Calculated properties

Task: estimate the MACE-MPA-0 (machine-learned potential) result for Au2CdSiSe4 (I-4).
Answer: formation energy -0.25 eV atom⁻¹

Q: What does GGA-PBEsol give for Fe2Co7Ni (P3m1) (remark: doubtful: it includes the strain energy of another functional's geometry)?
A: The formation energy is 0.05 eV atom⁻¹.

Task: estimate the SevenNet-l3i5 (machine-learned potential) result for CdScAlTe4 (I-4).
Answer: formation energy -0.66 eV atom⁻¹

Task: estimate the MS2 result for K3Br2I (P-6m2) (remark: doubtful: it includes the strain energy of another functional's geometry).
Answer: formation energy -1.80 eV atom⁻¹

Task: estimate the r²SCAN result for SrCuOS (Pm) (remark: doubtful: it includes the strain energy of another functional's geometry).
Answer: formation energy -1.46 eV atom⁻¹

Task: estimate the GGA-PBE result for Ag2AlGaSe4 (Aem2).
Answer: formation energy -0.49 eV atom⁻¹

Task: estimate the r²SCAN result for Ta5HfN6 (P-62m).
Answer: formation energy -1.44 eV atom⁻¹

Q: What does vdW-DF-C09 give for Hf4Zr4C3N5 (Cm)?
A: The formation energy is -1.85 eV atom⁻¹.